r²SCAN predicts that GeSi10C (P3m1) has a lattice parameter along the a axis of 3.753 Å and a c lattice constant of 18.44 Å.
r2SCAN+rVV10 predicts that a neutral In vacancy (site 2 of 5) in MgIn12Sn3 (P4/mmm) (32-atom cell, from the pure elements) (remark: doubtful: it includes the strain energy of another functional's geometry) has a ΔEf of 0.6 eV.
GGA-PBEsol gives the EuHgPb(10-10) surface (P6_3mc) (17.2 Å film) a ⟨dNN⟩ of 3.068 Å, a slab thickness d between the centres of the outermost atoms of 16.14 Å and a minimum distance between any two atoms of 2.937 Å.
GGA-PBEsol predicts that a (010) film of HfCo6Zn5 (about 12 Å thick ({110} on the underlying cubic axes), with In for the outermost Zn) has a work function φ of 4.5 eV.
OFR2 gives Ba2Ag6In (P-3m1) a density of states N(E) averaged over approximately EF ± 0.2 eV of 0.453 states/eV per atom.
HSE predicts that MgFe2 (P6_3/mmc) has a total magnetic moment per atom of 1.7 Bohr magnetons per atom.
GGA-PBEsol gives a (10-10) film of YNb2B6 (about 14 Å thick ({11-20} on the underlying hexagonal axes), with V for the outermost Nb) a ⟨dNN⟩ of 1.986 Å, a vertical distance between the top and bottom atoms of 12.51 Å and a nearest-neighbour separation between a substitutional atom and the host film of 2.341 Å.
DFT-LDA gives Li substituting for Cu in Ba2CuZnO4 (P4/mmm) (1 in 4) (remark: doubtful: it includes the strain energy of another functional's geometry) a substitution energy E_sub of -2.3 eV.